Calculated properties

VCrGe2 [Pbam] was studied in r2SCAN, where its volume equals 15 Å³/atom.
Within r2SCAN+U, AlLi2Mn2NiO8 [C2/m, no. 12] is found to have a volume of 9 Å³/atom.